First-principles data

## substitutional zinc (Zn_Al) near the interface in an amorphous Al2O3-on-InGaZnO4 stack, both layers amorphous, 2.0 Å into the amorphous Al2O3 from interface 2, at a site bonded to 4 O, Fermi level at the VBM of amorphous InGaZnO4, against hcp Zn and fcc Al
HSE06 results
remark: one site in one model; a hybrid's energy for a metal is a doubtful reference; not checked against measurements
E_form(q = 0): 6.29 eV
E_form(q = -1): 7.24 eV

## substitutional fluorine impurity (F_O) in an amorphous oxide of Ga and Zn in the atomic ratio 1:1, mean over sites, Fermi level at the conduction band minimum, against ½F2 and ½O2
r2SCAN results
remark: a learned potential made the glass; not checked against measurements
E_form, charge state +1: -0.33 eV

## an O vacancy near the interface of amorphous SiO2 on β-Ga2O3(010), 0.4 Å into the amorphous SiO2 from interface 1, at a site bonded to 2 Ga + 1 Si, Fermi level at the VBM of β-Ga2O3, against O2 molecules
HISS results
remark: one site in one model; not checked against measurements
E_form(q = 0): 4.89 eV

## CCCC(C)O on the Al/Cu-terminated (101) facet of the θ phase of CuAl2
rev-vdW-DF2 results
remark: this method missed its lab check
energy of formation from CH4(g), H2O(g) and H2(g): 9.00 eV